[DFT-r2SCAN] La3MgO (space group Pm-3m): E_f = -1.31 eV atom⁻¹
[DFT-r2SCAN] tetragonal In3La9C2 (space group P4/mmm, tetragonal): G = 31 GPa, Young's modulus = 77 GPa
[HSEsol] BeGeAs2 (space group I-42d): mean atomic volume = 19.3 A^3/atom
[DFT-r2SCAN] CoNi8 (space group I4/mmm): calculated band gap = 0.00 eV